We ran PBEsol on the (001) surface of Cu4Pt in I4/m (film 3.7 angstroms in thickness) and found that its work function is 5.1 eV.
We ran LDA on the (11-20) surface of Ni2SbSn in P-6m2 (film 5.9 angstroms in thickness) and found that its work function is 4.7 eV.